DFT results

According to r2SCAN+U, Co2CaSiO6 (Pm, monoclinic) has a volume of 9.2 Å³/atom.